First-principles data

r2SCAN gives Ca8NiIn2 in C2/m an atomic volume of 31.5 Å³/atom.